Simulation summary

crystal & case & method & remark & result \\
\hline
substrate-free HfO₂ film with a thickness of 8 cation layers, cut parallel to the (011) plane of the polar Pca21 crystal & polar axis c, 1×2 cell, with 1 × (O²⁻ added on the positive face and O²⁻ taken off on the negative face) per 74 Å² cell & one-shot HSE06 on r2SCAN+rVV10 orbitals and geometries & this method missed its lab check; the k-mesh can miss a band edge & depth of the bulk valence band maximum below the vacuum level of the positive polar face 7.18 eV; ionization energy from the bulk VBM at the negative polar surface 7.41 eV \\
unsupported 6-cation-layer Hf₀.₅Zr₀.₅O₂ (110) slab cleaved from the tetragonal P42/nmc phase & indexed on a 3.6 × 3.6 × 5.2 Å cell, Hf and Zr in alternate planes, with 2 HF taken up on each face per 26 Å² cell & r2SCAN+rVV10 & not checked against measurements; it may have no barrier to the lower form; sensitive to the arrangement of H; only metastable; the k-mesh can miss a band edge & ionisation energy (mean of both faces) 7.50 eV; mean electron affinity of the two faces 2.56 eV; calculated bandgap energy (counting any surface states) 4.94 eV \\